- thermal ALD of MoSi2 on Mo/Si-terminated tetragonal MoSi2(110) from MoO2Br2, then SiH3CH3, doses: 10 Pa for 2 s then 100 Pa for 10 s, with 5 s purges: a mean-field microkinetic model on r2SCAN+rVV10//rev-vdW-DF2 (worse than guessing on published processes) (remark: this model missed its lab check; saturation is unsure, as dense layers rebuild the surface; no growth of MoSi2, with solid SiO2 favoured; that may be false, as this functional puts deposition too far uphill) net growth per cycle of molybdenum at a deposition temperature of 300 °C 0.00 atoms/nm², net growth per cycle of silicon at a deposition temperature of 300 °C 0.00 atoms/nm², net growth per cycle of molybdenum at a deposition temperature of 400 °C 0.00 atoms/nm², net growth per cycle of silicon at a deposition temperature of 400 °C 0.00 atoms/nm²
- amorphous mixed oxide of indium, gallium and zinc in the atomic proportions 3:1:1, O atom (bonded to 3 In and 1 Zn; 3.81 Å from the defect) at interstitial H (charge -1; as a hydroxyl; nearest metals Zn at 2.3 Å, In at 2.5 Å, Zn at 2.5 Å, In at 2.7 Å and In at 3.0 Å): r2SCAN meta-GGA (remark: such values missed their lab check; a learned potential made the glass; metals trap two of the electrons, and in HSE06 such forms are almost never as stable as charge +1) ¹⁷O quadrupolar coupling constant C_Q 1.69 MHz, quadrupolar asymmetry parameter ηQ 0.82
- (CH3)2NNH2 adsorbed on Ru(0001) precovered with 1.3 hfac per nm², 1.59 nm² cell, hfac: hexafluoroacetylacetonate: rev-vdW-DF2 (remark: this method missed its lab check on clean surfaces) surface binding energy of the adsorbate, Eb (negative if bound) -2.47 eV
- dimerized Si(100) (2×1) with a monolayer of Cl, one on each dimer atom, C atom (in C2H2; bonded to H and C, and to Cl of the surface) of reacted C2H2 (turned into C2H2Cl (with Cl from the slab, on Si)), coverage = 0.85/nm2: r2SCAN on r2SCAN+rVV10 geometries (remark: other products may be lower) Bader atomic charge q(C) in the electronic ground state 0.08 e
- amorphous In-Zn oxide (In:Zn = 1:5), O atom (bonded to 1 In and 3 Zn at 1.93 to 2.15 Å), defect-free, quenched sample 3: r2SCAN with semicore states (remark: such values missed their lab check; a learned potential made the glass) ¹⁷O quadrupolar coupling constant C_Q 1.51 MHz
- bare Cu(111), band of the Mo-O stretch of O bonded to Mo (one mode per cell) at the reacting site after the step MoOCl4 → MoOCl3* + Cl*, 0.9 nm² cell: r2SCAN+rVV10 (remark: the product may have lower forms) average length of the bonds undergoing the stretching vibration 1.666 angstrom, Cartesian harmonic force constant k coupling the two atoms along their bond 49.1 eV/Å²
- V_GaH_2 complex near the Al2O3/GaN(0001) interface, 0.8 Å deep in GaN, interface 1, Ga-face (0001) GaN/Al2O3: HISS (remark: one site in one model; shallow levels aren't counted; includes a wider rearrangement of the stack) thermodynamically stable charge state for EF at the GaN valence band maximum 5 e, q(EF = E_CBM), GaN -1 e
- heterobilayer of PtSSe over SnS2, stacked AbC BaC, with atomic planes S, Pt, Se from the bottom up in the upper layer, registry given bottom first, anions in caps, strained to a shared lattice constant a: optB86b-vdW (remark: not checked against measurements; sensitive to the choice of valence shells) stacking energy with respect to AbC AcB -5.06 meV per unit cell, vertical distance between the nearest atomic planes of adjacent layers 2.818 angstrom
- bulk BAs (F-43m) in which Cd substitutes for 6.25% of the B (N_Cd = 2.3×10²¹ cm⁻³), neutral dopants on a regular lattice, r2SCAN cell of the dopant-free crystal: r2SCAN meta-GGA (remark: the same calculation in HSE06 missed its lab check) change in m_opt with SOC relative to without SOC (undoped host, RBA, matched hole density) 6 %
- initially bare Al(100), then modified (added O: 3.1 per nm²), recoil ejection of O from the surface, kick along the outward normal to the O atom, which has 3 O-Al bonds to the surface and is outermost, 1.27 nm² cell at 0 K, one trajectory after a recoil of 10.07 eV: r2SCAN molecular dynamics perpendicular kinetic energy E⊥ of O at 4.98 fs 8.89 eV, perpendicular kinetic energy E⊥ of O at 10.54 fs 6.30 eV, perpendicular kinetic energy E⊥ of O at 16.14 fs 4.18 eV, perpendicular kinetic energy E⊥ of O at 24.48 fs 2.76 eV, perpendicular kinetic energy E⊥ of O at 34.44 fs 1.97 eV, perpendicular kinetic energy E⊥ of O at 44.01 fs 1.52 eV
- product complex of the gas-phase ligand exchange Rh(C2H4)2(acac) + SiH3N(CH3)2 → Rh(N(CH3)2)(C2H4)2 + SiH3OC(CH3)(CHC(CH3)(O)), singlet; acac: acetylacetonate: ωB97X-D3(BJ) entropy change from the isolated reactants at 298 K and 1 bar -205.9 J/(mol K), length of the additional Rh-Si bond between the two reactants 2.68 angstrom, Mayer bond order (MBO) of the additional Rh–Si bond linking the reactants 0.24, length of the additional Rh-H bond between the two reactants 1.68 angstrom, Mayer bond order (MBO) of the additional Rh–H bond linking the reactants 0.48, total Hirshfeld charge of the reactant 1 fragment 0.16 e
- bare Pt(111) slab, O atom (in Cl3MoO; bonded to Mo) of the adsorbed product of the step MoOCl4 → MoOCl3* + Cl*, coverage = 0.94/nm2: PBEsol ΔSCF on r2SCAN+rVV10 geometries (remark: not checked against measurements; the program warned about the relaxation's electronic state; the product may have lower forms) O 1s binding energy shift relative to O bonded to Mo in gas-phase MoOCl4 (work function of the adsorbate-free surface added) -2.95 eV
- amorphous In-Ga-O with In:Ga = 2:1, O atom (bonded to 3 In and 1 Ga; 2.87 Å from the defect) at an O vacancy with one H 4.3 Å away (charge -1; as H on metal; the missing O was bonded to 2 In and 1 Ga; the metals nearest to the vacant site are In at 1.8 Å, In at 2.0 Å, In at 2.2 Å, In at 2.3 Å and In at 3.8 Å): HSE06 on r2SCAN geometries (remark: such values missed their lab check; a learned potential made the glass; it may ionize in a larger cell; metals trap two of the electrons, and in HSE06 such forms are almost never as stable as charge +1) ¹⁷O quadrupolar coupling constant C_Q 4.10 MHz
- aqueous conversion of [Ge(C3H2O4)2(OH)(H2O)]⁻ (octahedral, singlet, ligand bound by 4 carboxyl O) to [Ge(C3H2O4)(C3H3O4)(OH)2]⁻ (trigonal bipyramidal, singlet, ligand bound by 3 carboxyl O, protonated at carboxyl O), balanced by liquid water; ligand, in any protonation state: malonate: ωB97M-V/SMD//B3LYP-D4 with no outer waters (remark: not checked against measurements) ΔG°(25 °C) 7.5 kJ/mol
- amorphous Ga-Zn-O with Ga:Zn = 1:5, O atom (bonded to 4 Zn; 3.89 Å from the defect) at interstitial H (charge -1; as a hydroxyl; nearest metals Ga at 2.4 Å, Zn at 2.6 Å, Zn at 2.7 Å, Zn at 2.8 Å and Zn at 2.8 Å): HSE06 on r2SCAN geometries (remark: such values missed their lab check; a learned potential made the glass; metals trap two of the electrons, and in HSE06 such forms are almost never as stable as charge +1; includes a lasting rearrangement of the glass) ¹⁷O quadrupolar coupling constant C_Q -2.34 MHz
- wurtzite AlN in P63mc, Bi on Al's site, charge +2: HSE06 (partly with r2SCAN force constants) + T-matrix (remark: not checked against measurements; the defect's scattering is probably a little low; a charged defect's resonance can depend on the cell's size; from a small supercell, whose images affect the defect strongly) lowest phonon scattering resonance frequency (sharp or broad) from phase-shift analysis 3.1 THz
- the reaction MoCp(NO)* → Mo(NO)* + (Cp)* on Mo(111): r2SCAN+rVV10//rev-vdW-DF2 (remark: this method puts whole depositions too far uphill) ΔrE for separately adsorbed species 0.06 eV
- AlAs in F-43m, In on Al's site at the As core of the 30° Shockley partial, Burgers vector 1/6⟨112⟩, line along ⟨110⟩, glide plane (111), core structure: glide set, with its core atoms paired along the line, one defect per 16.1 Å of line: dielectric-dependent r2SCAN hybrid on r2SCAN geometries (remark: the same calculation in r2SCAN missed its lab check in Si) defect–dislocation interaction energy at defect charge q = 0, with attraction counted as positive 0.19 eV
- single Al adatom at a square-microfacet (A-type) step on the Hf(0001) surface: transition-state theory on RPBE with PBEsol's prefactor (remark: the same calculation in r2SCAN+rVV10 missed its lab check on barriers; the program warned about an electronic state; the slab's magnetism may be an artefact) hopping rate per path for step descent at 25 °C 0.00013 s⁻¹, hopping rate per path for step descent at 100 °C 0.28 s⁻¹, hopping rate per path for step descent at 250 °C 1800 s⁻¹, hopping rate per path for step descent at 400 °C 240000 s⁻¹
- amorphous Ga-Zn-O with Ga:Zn = 1:1, H atom (neighbours Ga at 1.55 Å (which has 3 O); nearest O at 2.71 and 2.83 Å) at an O vacancy holding one H (charge +1; as H on metal; the missing O was bonded to 3 Ga; nearest metals Ga at 1.9 Å, Ga at 2.4 Å, Ga at 2.8 Å, Zn at 2.9 Å and Zn at 3.4 Å): r2SCAN meta-GGA (remark: such values missed their lab check, which had only other elements; a learned potential made the glass) NQCC C_Q for ²H 0.078 MHz, quadrupolar asymmetry parameter ηQ 0.02
- HfO2 in Pca21, Sr on Hf's site next to Sr on Hf's site, in its lowest form at each charge: r2SCAN meta-GGA (remark: not checked against measurements) lowest principal value of the defect elastic dipole, q = -2, Fermi energy at the valence-band maximum (expansion positive) 29.9 eV, intermediate principal value of the elastic dipole tensor (positive = expansive) for charge state -2, Fermi level at the VBM 43.0 eV, largest principal value of the elastic dipole tensor in charge state -2 with the Fermi level at the VBM (positive for lattice expansion) 52.6 eV
- amorphous In-Ga-O with In:Ga = 3:1, O atom (bonded to 2 In and 2 Ga at 1.84 to 2.36 Å), undefected host, quenched structure no. 6: LAK on r2SCAN geometries (remark: such values missed their lab check; a learned potential made the glass) ¹⁷O quadrupolar coupling constant C_Q -2.44 MHz
- polar Pca2_1 HfO2(111) slab between the (0001) faces of two ruthenium electrodes shorted together, 6 cation planes thick, hcp Ru strained to fit the film, abrupt single-domain model, polarization counted from cubic fluorite, with 1/2 N added for each outermost cation at its top interface, polarized away from the top interface: PBEsol with a finer k-mesh on r2SCAN+rVV10 geometries (remark: the same calculation in HSE06 missed its lab check) electron barrier Φe at the interface with negative bound polarization charge 2.17 eV, conduction-band offset from the electrode Fermi level (P toward the interface) 2.01 eV, p-type Schottky barrier with polarisation pointing away from the interface 2.18 eV, Schottky barrier for holes ΦBp (P toward the contact) 2.35 eV
- a Ga vacancy near the interface of HfO2 on GaN(0001), 3.5 Å into the GaN from interface 1, the Ga face, (0001), of GaN against HfO2, at a site bonded to 4 N: HSE06 hybrid DFT (remark: one site in one model; this method missed its lab check) 14N isotropic hyperfine interaction at the main spin-bearing atom, charge state -1 18.0 MHz